{"formula": "orthorhombic Zr₂Co₃Ga₄", "sg": "No. 69", "xc": "r²SCAN", "C11 [GPa]": 228, "C12 [GPa]": 86.6, "C13 [GPa]": 43.7, "C22 [GPa]": 246, "C23 [GPa]": 80.8, "C33 [GPa]": 276}
{"formula": "hexagonal DyCo₃B₂", "sg": "No. 191", "xc": "r²SCAN", "highest spin magnetic moment μ_spin in any atom-centred sphere with 4f moments left out [μ_B]": 0.61}
{"formula": "orthorhombic CaMnHf₂N₄", "sg": "No. 63", "xc": "r²SCAN", "distance between the nearest manganese and nitrogen atoms [Å]": 1.96, "distance between the nearest hafnium and nitrogen atoms [Å]": 2.10, "distance between the nearest calcium and nitrogen atoms [Å]": 2.42}
{"formula": "hexagonal TaVP", "sg": "No. 189", "xc": "r²SCAN", "CIE L*": 82, "a* value": 0.00, "CIELAB b*": 2, "chroma C*": 2}
{"formula": "monoclinic CoPd₂Te₄", "sg": "No. 12", "xc": "r²SCAN", "site-averaged Co spin moment (incl. induced contributions) [μ_B]": 1.37}
{"formula": "tetragonal Fe₃CoAl₄", "sg": "No. 123", "xc": "r²SCAN", "unscreened Drude plasma energy [eV]": 2.79, "position of the lowest plasmon resonance [eV]": 19.06, "solar absorptance of an opaque sample [%]": 49, "visible transmittance T_vis at a film thickness of 10 nm [%]": 23, "hyperbolic window width [eV]": 0.00, "interband ε2 averaged over 800–2500 nm": 20}
{"formula": "rhombohedral LaY₃", "sg": "No. 166", "xc": "r²SCAN", "shear modulus G [GPa]": 22.2, "Young modulus [GPa]": 54.9, "Poisson ratio (ν)": 0.24, "D_calc [g/cm^3]": 4.81, "bulk modulus of elasticity [GPa]": 35.1, "Ranganathan–Ostoja-Starzewski anisotropy index": 0.29}
{"formula": "cubic perovskite TlCoF₃", "xc": "r2SCAN+U", "C11 [GPa]": 135, "C12 [GPa]": 60.4, "C44 [GPa]": 33.9}
{"formula": "C16H28N2O10PtS4", "sg": "P-1", "xc": "r2SCAN+rVV10 shifted to the HSE06 gap", "theoretical absorption onset relative to the band gap [eV]": 0.13, "optical absorption edge at 10 μm⁻¹ (direct transitions only) [eV]": 2.32, "absorption coefficient at 589 nm from direct transitions [per μm]": 0.00, "photovoltaic efficiency limit of a 0.5 μm film from direct optical transitions [%]": 15.8}
{"formula": "cubic Lu₄PdGa₁₂", "sg": "No. 229", "xc": "r²SCAN", "distance between the nearest palladium and gallium atoms [Å]": 2.51, "first-neighbor distance r(Ga–Ga) [Å]": 2.72, "distance between the nearest lutetium and gallium atoms [Å]": 2.99}
{"formula": "hexagonal ordered Ba₁.₅Sr₁.₅BiN", "sg": "No. 194", "xc": "r2SCAN+rVV10", "principal EFG component Vzz at the Ba site [×10²¹ V/m²]": 9.09, "EFG asymmetry (Ba)": 0.79, "Ba quadrupolar coupling magnitude [MHz]": 51.9, "highest pure quadrupole resonance frequency of barium [MHz]": 28.5, "principal EFG component Vzz at the Sr site [×10²¹ V/m²]": -20.1, "EFG asymmetry (Sr)": 0.09}
{"formula": "orthorhombic Y₂NiSe", "sg": "No. 63", "xc": "r²SCAN", "average Bader volume per Y atom [Å^3]": 16.6, "average Bader volume per Ni atom [Å^3]": 25.2, "average Bader volume per Se atom [Å^3]": 30.5}
{"formula": "full-Heusler Ru₂CrAl", "sg": "No. 225", "xc": "r²SCAN", "average Bader volume per Ru atom [Å^3]": 18.9, "average Bader volume per Cr atom [Å^3]": 9.5, "average Bader volume per Al atom [Å^3]": 5.1}
{"formula": "Ba6Ag3Zn", "sg": "P21/m", "xc": "r²SCAN", "atomic volume [Å^3/atom]": 43}
{"formula": "rhombohedral K₄ZnAs₂", "sg": "No. 166", "xc": "r2SCAN+rVV10", "ΔE(VB1–VB2) [eV]": 0.00}
{"formula": "tetragonal Ti₃ZnIn₂", "sg": "No. 123", "xc": "r²SCAN", "shear modulus G [GPa]": 66.1, "Young modulus [GPa]": 164, "Poisson ratio (ν)": 0.24, "D_calc [g/cm^3]": 6.78, "bulk modulus of elasticity [GPa]": 105, "Ranganathan–Ostoja-Starzewski anisotropy index": 0.40}
{"formula": "triclinic C₁₁H₇NO₂", "sg": "No. 2", "xc": "r2SCAN+rVV10", "distance between the nearest carbon and hydrogen atoms [Å]": 1.07, "first-neighbor distance r(C–C) [Å]": 1.20, "distance between the nearest carbon and oxygen atoms [Å]": 1.21, "distance between the nearest carbon and nitrogen atoms [Å]": 1.37}
{"formula": "NiCu5Zn6", "sg": "Cmmm", "xc": "r²SCAN", "unscreened Drude plasma energy [eV]": 8.22, "unscreened plasma energy (minimum over polarisation directions) [eV]": 7.91, "position of the lowest plasmon resonance [eV]": 13.50, "−ε1/ε2 at 633 nm": 1.7, "solar absorptance of an opaque sample [%]": 21, "visible transmittance T_vis at a film thickness of 10 nm [%]": 45}
{"formula": "monoclinic Ca₃Pt₄Ga₂", "sg": "No. 12", "xc": "r²SCAN", "average Bader volume per Ca atom [Å^3]": 14.0, "average Bader volume per Pt atom [Å^3]": 27.8, "average Bader volume per Ga atom [Å^3]": 17.7}
{"formula": "trigonal LaPdAuSn", "sg": "No. 164", "xc": "r²SCAN", "resistivity × MFP, worst axis [×10⁻¹⁶ Ω m²]": 22.5}
{"formula": "C8H16O5Sn", "sg": "C2/c", "xc": "r2SCAN+rVV10", "theoretical minimum direct energy gap [eV]": 3.63, "theoretical Eg^SOC [eV]": 3.57}
{"formula": "rhombohedral Sr₃Cu₂Ga₇", "sg": "No. 166", "xc": "r²SCAN", "hyperbolic window width [eV]": 0.00, "interband ε2 averaged over 800–2500 nm": 45}
{"formula": "monoclinic Pd₄Pt₂Bi", "sg": "No. 12", "xc": "r²SCAN", "unscreened Drude plasma energy [eV]": 3.81, "unscreened plasma energy (minimum over polarisation directions) [eV]": 3.48, "−ε1/ε2 at 633 nm": 0.49, "solar absorptance of an opaque sample [%]": 31, "visible transmittance T_vis at a film thickness of 10 nm [%]": 21, "hyperbolic window width [eV]": 0.00}
{"formula": "tetragonal Y₂PdGa₁₂", "sg": "No. 125", "xc": "r²SCAN", "atomic volume [Å^3/atom]": 19}